{"compound": "KGaAl6", "space_group": "R-3m", "method": "r2SCAN", "shear elastic modulus [GPa]": 23, "elastic modulus [GPa]": 60}
{"compound": "antifluorite Li₂S", "method": "r2SCAN", "shear elastic modulus [GPa]": 35, "elastic modulus [GPa]": 83}